{"compound": "α-cristobalite SiO2(101) surface with 4.9 single silanol groups/nm²", "system": "reaction O-SiMe2(OMe)* + H2O → O-SiMe2(OH)* + MeOH (co-reactant's ligand exchange; following O-H* + SiMe2(OMe)2 → O-SiMe2(OMe)* + MeOH; the grafted Si is bonded to one O of the surface), 1.63 nm² supercell", "method": "r2SCAN+rVV10", "highest occupied orbital energy E_HOMO of the reacted slab (vacuum level at zero, any gaseous product desorbed) [eV]": -7.58, "vacuum-referenced LUMO level of the slab after the step and desorption of any gaseous product [eV]": -1.34, "change in outward dipole moment per cell from the pre-reaction to the post-reaction surface (any gaseous product removed) [e Å]": -0.17}
{"compound": "a-Si2N2O with coverages of 1.7 nm⁻² for NH2, 3.4 nm⁻² for OH and 3.4 nm⁻² for NH", "system": "etch step (*N)(*O)2Si(NH2) + HF(g) → (*O)2SiF(NH2) + *NH (HF breaking the Si-N back bond), cleavage of the 1.72 Å bond of the Si initially coordinated by O at 1.63 and 1.64 Å and N at 1.71 and 1.72 Å, cell area 1.18 nm²", "method": "r2SCAN+rVV10", "remark": "one patch of a glass that a learned potential made; one site of one small amorphous model; the surface is metastable, as it has a lower form", "highest occupied level of the slab relative to the vacuum level before reaction [eV]": -5.58, "lowest unoccupied level of the slab relative to the vacuum level before reaction [eV]": -1.15, "Δμz per cell (TS − initial surface, z pointing out of the surface) [e Å]": -0.08, "Hirshfeld charge at the saddle point on the N atom taking part in the reaction [e]": -0.30}
{"compound": "Si0.5Ge0.5(100)-(2×1), with one F on each dimer atom", "system": "etch step (*Ge)(*Si)(*SiF)GeF + H(g) → (*Ge)(*SiF)GeHF + *Si• (H• breaking the Ge-Si back bond, from the Ge side), at a site with one Ge that starts bonded to F at 1.75, Si at 2.40, Si at 2.47 and Ge at 2.44 Å, whose 2.40 Å bond breaks, 1.22 nm² cell", "method": "r2SCAN+rVV10", "remark": "its k-points omit Γ, so the gap may be too wide; one random arrangement of the alloy", "highest occupied level of the slab relative to the vacuum level before reaction [eV]": -7.05, "lowest unoccupied level of the slab relative to the vacuum level before reaction [eV]": -5.64}
{"compound": "hydroxylated α-Al2O3(0001), with 15.3 bridging OH per nm²", "system": "reaction O-H* + O-Y(OH)2* → (O)2Y(OH)* + H2O (condensation; following O-H* + YCp3 → O-Y(C5H5)2* + CpH and then O-Y(C5H5)2* + H2O → O-Y(C5H5)(OH)* + CpH and then O-Y(C5H5)(OH)* + H2O → O-Y(OH)2* + CpH; the grafted Y is bonded to one O and two OH of the surface), 1.37 nm² cell", "method": "r2SCAN+rVV10", "highest occupied orbital energy E_HOMO of the reacted slab (vacuum level at zero, any gaseous product desorbed) [eV]": -5.70, "vacuum-referenced LUMO level of the slab after the step and desorption of any gaseous product [eV]": -1.08, "change in outward dipole moment per cell from the pre-reaction to the post-reaction surface (any gaseous product removed) [e Å]": -0.11}
{"compound": "Si(110) surface with each topmost Si atom bonded to one F atom", "system": "etch step (*Si)SiF3 + F2(g) → *SiF + SiF4(g) (F2 breaking the last Si-Si back bond; once the site has reacted with 2 F2), 1.25 nm² surface cell", "method": "r2SCAN+rVV10", "remark": "its k-points omit Γ, so the gap may be too wide; may include the relief of strain in an etched pit", "top of the slab's occupied states relative to vacuum at the end of the step, with any evolved gas removed [eV]": -7.06, "E_LUMO − E_vac of the slab (after the step, any gaseous product desorbed) [eV]": -5.06}
{"compound": "β-Si3N4(0001) surface with 6.0 NH2 groups and 6.0 NH groups per nm²", "system": "etch step (*N)2(*NH)Si(OCH3) + H2O(g) → (*N)2(*NH)Si(OH) + CH3OH(g) (H2O replacing OCH3), 1.50 nm² surface cell", "method": "r2SCAN+rVV10", "highest occupied level of the slab relative to the vacuum level before reaction [eV]": -4.30, "lowest unoccupied level of the slab relative to the vacuum level before reaction [eV]": -0.53, "Δμz per cell (TS − initial surface, z pointing out of the surface) [e Å]": -0.02}
{"compound": "h-La2O3(0001), bare", "system": "etch step ClF3(g) → ClF2 (on 3 La) + F (on 3 La), with the surface's La-O, La-O, La-O and O-O formed, and La-O parted (ClF3 breaking its Cl-F bond), 1.20 nm² surface cell", "method": "r2SCAN+rVV10", "highest occupied level of the slab relative to the vacuum level before reaction [eV]": -5.80, "lowest unoccupied level of the slab relative to the vacuum level before reaction [eV]": -1.34}
{"compound": "Ge(111) surface with each topmost Ge atom bonded to one H atom", "system": "etch step (*Ge)SiHCl2 + HCl(g) → *GeH + SiHCl3(g) (HCl breaking the last Si-Ge back bond), 1.25 nm² surface cell", "method": "r2SCAN+rVV10", "remark": "its k-points omit Γ, so the gap may be too wide", "highest occupied level of the slab relative to the vacuum level before reaction [eV]": -4.91, "lowest unoccupied level of the slab relative to the vacuum level before reaction [eV]": -3.42, "top of the slab's occupied states relative to vacuum at the end of the step, with any evolved gas removed [eV]": -4.69}
{"compound": "clean InAs(110)", "system": "etch step CHF3(g) → CHF2 (on 1 As) + F (on 1 In) (CHF3 breaking its C-F bond), 1.57 nm² surface cell", "method": "r2SCAN+rVV10", "remark": "its k-points omit Γ, so the gap may be too wide", "highest occupied level of the slab relative to the vacuum level before reaction [eV]": -5.40, "lowest unoccupied level of the slab relative to the vacuum level before reaction [eV]": -3.72}
{"compound": "hydroxylated monoclinic-phase ZrO2(-111) at 4.5 bridging OH per nm²", "system": "reaction O-H* + Ti(OiPr)4 → O-Ti(OiPr)3* + iPrOH (first ligand exchange), 1.33 nm² supercell", "method": "r2SCAN+rVV10", "highest occupied orbital energy E_HOMO of the reacted slab (vacuum level at zero, any gaseous product desorbed) [eV]": -6.06, "vacuum-referenced LUMO level of the slab after the step and desorption of any gaseous product [eV]": -1.93, "change in outward dipole moment per cell from the pre-reaction to the post-reaction surface (any gaseous product removed) [e Å]": 0.35}